A (010)-oriented surface of Co₃Ge₃PdSi [Cm] (film thickness 7.1 Å) was studied in DFT (PBEsol), where its electronic DOS in a window of about ±0.2 eV centered on the Fermi energy equals 0.692 states/eV per atom. Within r2SCAN+SOC, a (100)-oriented surface of Cu₂YZn [Pnma] (film thickness 6.8 Å) is found to have an electronic DOS in a window of about ±0.2 eV centered on the Fermi energy of 0.501 states/eV per atom. A (112̄0)-oriented surface of O₃ScV [R3̄] (film thickness 5.1 Å) was studied in DFT (PBEsol), where its electronic DOS in a window of about ±0.2 eV centered on the Fermi energy equals 0.394 states/eV per atom, its degree of spin polarisation around EF equals 79.51 % and its maximum atom-resolved spin moment equals 1.693 μ_B. Heusler AlPd₂Ti [Fm3̄m] was studied in DFT (PBEsol), where its electronic DOS in a window of about ±0.2 eV centered on the Fermi energy equals 0.840 states/eV per atom and its mean carrier speed at the Fermi energy equals 3.030 10⁵ m/s. The (11-20) surface of BaSrCuGe [R3m] (6.5 Å film) was studied in r2SCAN meta-GGA, where its electronic DOS in a window of about ±0.2 eV centered on the Fermi energy equals 0.555 states/eV per atom. Within DFT-LDA, a 2D form of niobium ditelluride [P6₃/mmc] (1L nanosheet) is found to have an electronic DOS in a window of about ±0.2 eV centered on the Fermi energy of 0.764 states/eV per atom. The (11-20) surface of BaNiCu2 [R-3m] (8.3 Å film) was studied in HSE06 hybrid DFT, where its electronic DOS in a window of about ±0.2 eV centered on the Fermi energy equals 0.399 states/eV per atom. Within HSE06 hybrid DFT, CoNi₂Si₅V [Imm2] is found to have an electronic DOS in a window of about ±0.2 eV centered on the Fermi energy of 0.153 states/eV per atom. Within GAM, the (110) surface of ZrTi3V2C6 [C2/m] (8.7 Å film) is found to have an electronic DOS in a window of about ±0.2 eV centered on the Fermi energy of 0.386 states/eV per atom. A (100)-oriented surface of KP₂Rh₂ [I4/mmm] (film thickness 5.8 Å) was studied in HSE06 hybrid DFT, where its electronic DOS in a window of about ±0.2 eV centered on the Fermi energy equals 0.541 states/eV per atom. The (10-10) surface of Mg3Ir2PtIn3 [P-62m] (6.6 Å film) was studied in vdW-DF-C09 (remark: doubtful), where its electronic DOS in a window of about ±0.2 eV centered on the Fermi energy equals 0.537 states/eV per atom. Within HSE06 hybrid DFT, a (110)-oriented surface of GaNi₂Sc [Fm3̄m] (film thickness 10.5 Å) is found to have an electronic DOS in a window of about ±0.2 eV centered on the Fermi energy of 0.495 states/eV per atom.